Calculated properties

- LiZrSe2 (P-3m1): mBEEF (remark: doubtful: it includes the strain energy of another functional's geometry) formation energy -1.44 eV per atom